compound & symmetry & system & method & remark & result \\
\hline
Be/Hf co-doped rocksalt GaN with 8.33% Be and 8.33% Hf on the cation sites & - & stress-free, one quasi-random Ga40Be4Hf4N48 cell & r2SCAN+rVV10 & the same calculation in HSE06 missed its lab check & computed electronic band gap (counting any defect levels) 1.77 eV \\
the reactant complex of the gas-phase ligand exchange HfH2Cl2 + AlH3 → HfH3Cl + AlH2Cl & - & singlet & ωB97X-D3(BJ) & - & Mayer bond order for the additional inter-reactant H-Al bond 0.63; overall charge on the first reactant's atoms by Hirshfeld (stockholder) partitioning -0.12 e \\
monoclinic ZrO2 & P21/c & vanadium (V, which isn't a vacancy) on Zr's site, charge +2, spin 1/2, about C1 symmetry, nucleus: Zr with 7 O at 2.01 to 2.32 Å, 2.15 Å from the atom with the most spin & HSE06 & hardly checked against measurements for such a metal; a lower, rearranged state exists; the isotropic part lacks core polarization & b(⁹¹Zr) (axial hf coupling, A∥ = a + 2b) 0.51 MHz \\
a-LaAlO$_{3}$ & - & reaction Al-O + HCl → Al-Cl + H-O of one molecule with one Al-O bond, at one 1.73 Å bond picked as typical, with the attacked Al bonded to 4 O, and the leaving O to 2 Al and 2 La at angles of 84°, 118° and 131° to the bond & r2SCAN+rVV10 & a learned potential made the glass; other bonds change too; the molecule falls apart with no barrier; the attacked bond doesn't fully break; includes a lasting rearrangement of the glass & zero-point vibrational energy correction to the reaction energy (isolated molecule and bare glass as reactants) 0.15 eV \\